formula & symmetry & method & result \\
\hline
tetragonal Hf$_{2}$ZrRh & P4/mmm & r2SCAN meta-GGA & states at Fermi level with spin-orbit coupling 0.86 per eV per atom; cohesive energy with spin-orbit coupling 6.18 eV/atom \\
rhombohedral LiMgPd$_{4}$Sn$_{2}$ & R-3m & r2SCAN meta-GGA & mean Bader charge (Li) 0.86 e; mean Bader charge (Mg) 1.61 e; mean Bader charge (Pd) -0.83 e; mean Bader charge (Sn) 0.43 e \\